Computed values

At the PBEsol, with the gap widened to HSE06's level, CsCl-type potassium hydride (carriers: holes) shows a high-frequency dielectric constant with the band gap corrected to the HSE06 value of 2.9 and a static permittivity ε_s (HSE06-corrected band gap) of 10.7.